Simulation summary

Calculations on CsKTeO3 (P-3m1) with r²SCAN+rVV10 yield a magnetic moment of 0.0 Bohr magnetons per atom.
Calculations on YRhH4 (Cmcm) with PBEsol yield a calculated density of 6.12 g/cm³ and a DOS(EF) of 0.24 per eV per atom.